First-principles data

crystal & space group & case & functional & remark & result & experimental value \\
\hline
3R-TaS2 & R3m & - & PET-MAD-S 1.6 (machine-learned potential) & doubtful: it includes the strain energy of another functional's geometry & formation energy per atom -1.22 eV/atom & TaS2 (phase not stated): formation enthalpy = -354 kJ/mol (298.15 K) \\
Au2InGa2 & P63/mmc & neutral Au vacancy, 30-atom cell & r2SCAN & - & electronic DOS in a window of about ±0.4 eV centered on the Fermi energy 0.351 states/eV per atom & - \\
GaAl2P2As & P3m1 & (11-20)-oriented surface, slab thickness = 5.9 Å & r2SCAN & - & ionization energy 5.68 eV & - \\
TaTiSi4 & Amm2 & (0 1 0)-oriented surface, slab thickness = 5.3 Å & r2SCAN & - & average nearest-neighbor distance ⟨d_NN⟩ 2.477 Å; distance between the top and bottom atomic planes of the slab 3.794 Å; shortest interatomic contact 2.347 Å & - \\